Computed values

crystal & method & result \\
\hline
rhombohedral yttrium oxyfluoride (0001) on a cubic mercuric fluoride (111) substrate & r2SCAN+rVV10 & work of separation (WoS) 1.29 J m⁻²; smallest cross-interface atomic separation 2.34 Å; dipole potential step across the interface 0.0738 eV \\
cubic lithium(110) on an orthorhombic Nb3B4(001) substrate & r2SCAN+rVV10 & work of separation (WoS) 2.14 J m⁻²; smallest cross-interface atomic separation 2.36 Å; work function difference (Li minus Nb3B4) -0.812 eV \\
R-3c RhF3(0001) on I4122 CdAs2(100) & r2SCAN+rVV10 & work of separation (WoS) 2.39 J m⁻²; smallest cross-interface atomic separation 1.87 Å; dipole potential step across the interface 2.61 eV \\
cubic magnesium selenide (100) on a tetragonal InGaP2(001) [zincblende (100)] substrate, lattice match 3 & r2SCAN+rVV10 & work of separation (WoS) 0.975 J m⁻²; smallest cross-interface atomic separation 2.61 Å; dipole potential step across the interface -0.817 eV \\
cubic copper(100) on a cubic lanthanum monotelluride (100) substrate & r2SCAN+rVV10 & work of separation (WoS) 1.64 J m⁻²; smallest cross-interface atomic separation 2.67 Å; work function difference (Cu minus LaTe) 1.74 eV \\
P21/m Ir4Si5(10-1) on Im-3m W(100), fit 2 & r2SCAN+rVV10 & work of separation (WoS) 4.64 J m⁻²; smallest cross-interface atomic separation 2.40 Å; work function difference (Ir4Si5 minus W) 0.442 eV \\
tetragonal indium(101) on a cubic palladium diarsenide (110) substrate, lattice match 4 & r2SCAN+rVV10 & work of separation (WoS) 1.54 J m⁻²; smallest cross-interface atomic separation 2.66 Å; work function difference (In minus PdAs2) -0.818 eV \\
rhombohedral cadmium cyanamide (01-12) on a tetragonal tin monoxide (001) substrate & r2SCAN+rVV10 & work of separation (WoS) 0.353 J m⁻²; smallest cross-interface atomic separation 3.34 Å; dipole potential step across the interface 0.220 eV \\